Calculated properties

DFT-PBE gives intermetallic TaWMo₂ in Cmm2, #35 (remark: without LO-TO splitting) a highest optical phonon frequency at Γ of 242 cm^-1.

PET-OMat-S (machine-learned potential) predicts that Pb6S5Se in P-3m1 (remark: without LO-TO splitting) has a highest optical phonon frequency at Γ of 223 cm^-1.

SevenNet-0 (machine-learned potential) predicts that Al₄SiO₈ in C2/m, #12 (remark: without LO-TO splitting) has a highest optical phonon frequency at Γ of 890 cm^-1.

DFT-PBE gives PbSnSSe in R3m, #160 (remark: without LO-TO splitting) a highest optical phonon frequency at Γ of 181 cm^-1.

DFT-PBE gives the rubidium potassium lanthanum telluride RbKLa₂Te₄ in C2/m, #12 (remark: without LO-TO splitting) a highest optical phonon frequency at Γ of 139 cm^-1.

DFT-PBE gives CaLaCu4Ge4 in C2/m (remark: without LO-TO splitting) a highest optical phonon frequency at Γ of 225 cm^-1.

DFT-PBEsol predicts that PdNiSi2 in Pmn21 (remark: without LO-TO splitting) has a highest optical phonon frequency at Γ of 435 cm^-1.

PET-MAD-S 1.6 (machine-learned potential) predicts that the tantalum niobium carbide Ta₃NbC₄ in C2/m, #12 (remark: without LO-TO splitting) has a highest optical phonon frequency at Γ of 626 cm^-1.

DFT-PBEsol gives intermetallic MnFeCo in I4mm, #107 (remark: without LO-TO splitting) a highest optical phonon frequency at Γ of 294 cm^-1.

PET-OMat-S (machine-learned potential) predicts that PbCdSeTe in R3m, #160 (remark: without LO-TO splitting) has a highest optical phonon frequency at Γ of 126 cm^-1.

PET-MAD-S 1.6 (machine-learned potential) gives BaCd₂CTe in P3m1, #156 (remark: without LO-TO splitting) a highest optical phonon frequency at Γ of 430 cm^-1.

DFT-PBEsol predicts that Sn₂GeSeTe₂ in P3m1, #156 (remark: without LO-TO splitting) has a highest optical phonon frequency at Γ of 158 cm^-1.

PET-OMAD-S (machine-learned potential) gives In₂PSb in R3m, #160 (remark: without LO-TO splitting) a highest optical phonon frequency at Γ of 292 cm^-1.

DFT-PBE gives In4AlP5 in I-4 (remark: without LO-TO splitting) a highest optical phonon frequency at Γ of 395 cm^-1.

SevenNet-0 (machine-learned potential) predicts that the hafnium zirconium titanium nitride HfZr₂Ti₃N₆ in C2/m, #12 (remark: without LO-TO splitting) has a highest optical phonon frequency at Γ of 558 cm^-1.

DFT-PBE predicts that Ta₂AsP in Imm2, #44 (remark: without LO-TO splitting) has a highest optical phonon frequency at Γ of 377 cm^-1.

SevenNet-l3i5 (machine-learned potential) predicts that WMoGeSi₃ in Amm2, #38 (remark: without LO-TO splitting) has a highest optical phonon frequency at Γ of 455 cm^-1.

DFT-PBE predicts that the ruthenium gallium phosphide Ru₂GaP in P2₁, #4 (remark: without LO-TO splitting) has a highest optical phonon frequency at Γ of 427 cm^-1.

EAM (force field) gives Fe3Co2Pt in P2/m (remark: without LO-TO splitting) a highest optical phonon frequency at Γ of 312 cm^-1.

DFT-PBE gives CoCu in P63/mmc (remark: without LO-TO splitting) a highest optical phonon frequency at Γ of 270 cm^-1.

DFT-PBEsol predicts that InAl2PAs2 in Cm (remark: without LO-TO splitting) has a highest optical phonon frequency at Γ of 411 cm^-1.

DFT-PBEsol predicts that Nb₂Cr₂CN in P4mm, #99 (remark: without LO-TO splitting) has a highest optical phonon frequency at Γ of 643 cm^-1.

PET-OMAD-S+D3(BJ) (machine-learned potential) predicts that Bi₄S₃Te₃ in C2/m, #12 (remark: without LO-TO splitting) has a highest optical phonon frequency at Γ of 238 cm^-1.

PET-OMat-S (machine-learned potential) predicts that the magnesium nickel silver germanide MgNi₂AgGe₂ in Pmn2₁, #31 (remark: without LO-TO splitting) has a highest optical phonon frequency at Γ of 259 cm^-1.

PET-OMAD-S (machine-learned potential) predicts that the magnesium zinc selenide MgZnSe₂ in P3m1, #156 (remark: without LO-TO splitting) has a highest optical phonon frequency at Γ of 288 cm^-1.

DFT-PBEsol predicts that the indium gallium sulfide InGaS₃ in R32, #155 (remark: without LO-TO splitting) has a highest optical phonon frequency at Γ of 348 cm^-1.

DFT-PBEsol gives intermetallic Hf₂PtNiSn₂ in R3m, #160 (remark: without LO-TO splitting) a highest optical phonon frequency at Γ of 234 cm^-1.

DFT-PBEsol gives In3Al2GaP3As3 in Cm (remark: without LO-TO splitting) a highest optical phonon frequency at Γ of 412 cm^-1.

PET-MAD-S 1.6 (machine-learned potential) gives the tin platinum telluride SnPtTe₄ in Imma, #74 (remark: without LO-TO splitting) a highest optical phonon frequency at Γ of 171 cm^-1.

DFT-PBEsol predicts that FePdAs₂Se₂ in P2₁, #4 (remark: without LO-TO splitting) has a highest optical phonon frequency at Γ of 309 cm^-1.

PET-OMat-S (machine-learned potential) gives intermetallic MnCoPb in P6₃/mmc, #194 (remark: without LO-TO splitting) a highest optical phonon frequency at Γ of 211 cm^-1.

SevenNet-0+D3(BJ) (machine-learned potential) predicts that NaLaOSe in R3m (remark: without LO-TO splitting) has a highest optical phonon frequency at Γ of 285 cm^-1.